Computed values

InRu2Y3 (space group P4/mmm, tetragonal), +2% strain applied along the [100] axis by HSEsol -> density of electronic states g(E) within roughly 0.2 eV on either side of the Fermi level 0.393 states/eV per atom, E(ε) − E(0) 3.311 meV per atom, σ (uniaxial, tension positive) 2.799 GPa
IrNiSnZr (space group R3m, rhombohedral), -1.2% strain applied along the [11-20] axis by vdW-DF-cx -> computed E_gap 0.00 eV
AlGaSSeTe (space group P1, triclinic), 43% unlike-species pairs, P1 ordering by DFT-HSE06 -> volume per atom 26.9 Å3/atom
Al3MoRu4 (space group P4/mmm, tetragonal) by PET-OMAD-S (machine-learned potential) -> B_0 227 GPa
C4H4I2ZnN2 (space group C2/c) by DD-r2SCANH+SOC -> computed E_gap 3.44 eV
B2InN4Sc (space group I-42m, tetragonal), in the InGaB2N4 lattice by DFT-HSE06 -> average nearest-neighbor distance 1.733 Å, mean bond length between the Sc site and its 4 nearest neighbours 1.995 Å
lithium aluminum selenide (space group R3m, rhombohedral) by vdW-DF-cx -> formation energy from the elements -0.99 eV per atom
uranium trisilicide (space group Pm-3m, cubic) by DFT-r2SCAN -> density of electronic states g(E) within roughly 0.2 eV on either side of the Fermi level 0.677 states/eV per atom, mean magnitude of the group velocity on the Fermi surface 4.655 10⁵ m/s, Hill-averaged shear modulus G_H 103.6 GPa, Young's modulus (Voigt–Reuss–Hill average) 248.2 GPa, second-order elastic constant C11 248.8 GPa, second-order elastic constant C12 81.31 GPa
Cs2MgSi (space group Cmcm, orthorhombic) by DFT (LDA) -> computed minimum direct band gap 0.249 eV
Br2Cl4Pb3 (space group P-3m1, trigonal) by MS2 (remark: doubtful: it includes the strain energy of another functional's geometry) -> formation energy from the elements -1.10 eV per atom
ordered LaP0.8Sb0.2 (space group C2/m, monoclinic) by vdW-DF-cx (remark: doubtful: it includes the strain energy of another functional's geometry) -> formation energy from the elements -1.51 eV per atom
Au5Ir (space group C2/m, monoclinic) by BLYP (remark: doubtful: it includes the strain energy of another functional's geometry) -> formation energy from the elements 0.26 eV per atom